Computed values

Compound & Symmetry & Case & Functional & Remark & E$_{vac}$ − E$_{VBM}$ [eV] \\
\hline
BiTaO$_4$ (bismuth tantalate) & Cm, no. 8 & (010) facet, t$_{film}$ = 5.9 Å & HISS & - & 6.7 \\
CuC$_4$N$_2$H$_4$Cl$_2$ & - & neutral $\mathrm{Vac_{Cl}}$ in a sheet, 26-atom supercell & DFT (r2SCAN) & doubtful & 4.0 \\
BaCuBiSe$_3$ & P2$_1$/m, no. 11 & (010) facet, t$_{film}$ = 10.4 Å & AM05 & - & 3.9 \\
RbNbCl$_6$ & R-3m, no. 166 & (11-20) facet, t$_{film}$ = 19.2 Å & DFT (PBEsol) & doubtful: this method may have relaxed the cell to another structure than the given one & 7.3 \\
Na$_2$Li$_2$SrP$_2$ & R-3m, no. 166 & (11-20) facet, t$_{film}$ = 6.6 Å & r2SCAN+D3(BJ)-ATM & - & 3.6 \\
SnSiGe$_2$ & Pmc2$_1$, no. 26 & (010) facet, d$_{slab}$ = 21.3 Å, hydrogen termination & vdW-DF2 & - & 4.4 \\
KNa$_2$P & Fm-3m, no. 225 & (110) facet, t$_{film}$ = 7.6 Å & HSE12s & - & 3.2 \\
LaSbO4 & C2/c & (001) surface, 6.1 Å film & DFT (PBEsol) & - & 5.7 \\